Task: estimate the r²SCAN result for AlVB (Cmcm).
Answer: site-averaged V spin moment (incl. induced contributions) 0.24 μ_B

Q: What does r²SCAN give for Sn2Sr6N (P-3m1)?
A: The site-averaged Sr spin moment (incl. induced contributions) is 0.15 μ_B and the site-averaged N spin moment (incl. induced contributions) is 0.11 μ_B.

Q: What does r²SCAN give for Sr2FeRhO6 (Fm-3m)?
A: The site-averaged Fe spin moment (incl. induced contributions) is 6.9 μ_B.

Q: What does r²SCAN+U give for CoMgAc2O6 (Fm-3m)?
A: The site-averaged Co spin moment (incl. induced contributions) is 1 μ_B.

Q: What does r²SCAN+U give for MgCrF5 (P21/c)?
A: The site-averaged Cr spin moment (incl. induced contributions) is 3 μ_B.

Q: What does r²SCAN give for Al6Ni5Fe (Cmmm)?
A: The site-averaged Fe spin moment (incl. induced contributions) is 1.71 μ_B.

Task: estimate the r²SCAN+U result for MnZnK2F6 (Fm-3m).
Answer: site-averaged Mn spin moment (incl. induced contributions) 5 μ_B

Task: estimate the r²SCAN+U result for EuAuIn (Pnma).
Answer: site-averaged Eu spin moment (incl. induced contributions) 7.21 μ_B

Task: estimate the r²SCAN+U+rVV10 result for MnPb2CsCl8 (P-1).
Answer: site-averaged Mn spin moment (incl. induced contributions) 4 μ_B

Task: estimate the r²SCAN result for IrMnAsO6 (P-31c).
Answer: site-averaged Mn spin moment (incl. induced contributions) 3 μ_B

Task: estimate the r²SCAN+U result for CrMg2F6 (P42/mnm).
Answer: site-averaged Cr spin moment (incl. induced contributions) 4 μ_B

Q: What does r²SCAN give for Ba4RhO6 (R-3c)?
A: The site-averaged Rh spin moment (incl. induced contributions) is 0.98 μ_B.

Q: What does r²SCAN+U give for PdNiLa2O6 (P21/c)?
A: The site-averaged Ni spin moment (incl. induced contributions) is 2 μ_B.

Task: estimate the r²SCAN+U result for V2ZrF8 (C2/m).
Answer: site-averaged V spin moment (incl. induced contributions) 3 μ_B

Task: estimate the r²SCAN result for Sc4Sb3 (I-43d).
Answer: site-averaged Sc spin moment (incl. induced contributions) 0.73 μ_B

Task: estimate the r²SCAN result for Cr4GaLiO8 (F-43m).
Answer: site-averaged Cr spin moment (incl. induced contributions) 2.91 μ_B

Q: What does r²SCAN+U+rVV10 give for VK2Cl6 (Immm)?
A: The site-averaged V spin moment (incl. induced contributions) is 1 μ_B.

Q: What does r²SCAN give for RhMnO4 (I41md)?
A: The site-averaged Mn spin moment (incl. induced contributions) is 2 μ_B.

Q: What does r²SCAN give for Nb6MnRh (Pm-3)?
A: The site-averaged Mn spin moment (incl. induced contributions) is 2.49 μ_B.

Task: estimate the r²SCAN result for YFeSi3 (Cmmm) (remark: With all its spins parallel, the crystal lies 9.0 meV per spin above this order in r2SCAN, which is far less than in the model. So its spins don't follow the model, and none of these values can be relied on).
Answer: site-averaged Fe spin moment (incl. induced contributions) 1.32 μ_B

Q: What does r²SCAN give for K5OsO6 (C2/m)?
A: The site-averaged Os spin moment (incl. induced contributions) is 1 μ_B.

Task: estimate the r²SCAN result for SrMnIrO6 (P312).
Answer: site-averaged Mn spin moment (incl. induced contributions) 2.74 μ_B and site-averaged Ir spin moment (incl. induced contributions) 2.7 μ_B

Q: What does r²SCAN give for PdRh2Ni (P4/mmm)?
A: The site-averaged Ni spin moment (incl. induced contributions) is 1.03 μ_B, the site-averaged Rh spin moment (incl. induced contributions) is 0.99 μ_B and the site-averaged Pd spin moment (incl. induced contributions) is 0.39 μ_B.

Q: What does r²SCAN give for Sc2Co3Ru (P63/mmc)?
A: The site-averaged Co spin moment (incl. induced contributions) is 1.4 μ_B.

Q: What does r²SCAN give for IrLa3O7 (Cmcm)?
A: The site-averaged Ir spin moment (incl. induced contributions) is 2 μ_B.

Task: estimate the r²SCAN result for TaVMn4 (F-43m).
Answer: site-averaged V spin moment (incl. induced contributions) 1.98 μ_B and site-averaged Mn spin moment (incl. induced contributions) 2.26 μ_B

Q: What does r²SCAN give for FeZr6Sb2 (P-62m)?
A: The site-averaged Fe spin moment (incl. induced contributions) is 1.84 μ_B.

Task: estimate the r²SCAN result for Mn2Zr3Mg (P4/mmm).
Answer: site-averaged Mn spin moment (incl. induced contributions) 2.61 μ_B

Task: estimate the r²SCAN result for Sr2NiAsO6 (Fm-3m).
Answer: site-averaged Ni spin moment (incl. induced contributions) 2.99 μ_B

Q: What does r²SCAN give for Fe3VTi4 (P4/mmm)?
A: The site-averaged V spin moment (incl. induced contributions) is 2.39 μ_B.

Q: What does r²SCAN+U give for Ta2FeCa2O8 (C2/c)?
A: The site-averaged Fe spin moment (incl. induced contributions) is 4 μ_B.

Task: estimate the r²SCAN result for RhCoMo2 (Pmmm).
Answer: site-averaged Co spin moment (incl. induced contributions) 1.03 μ_B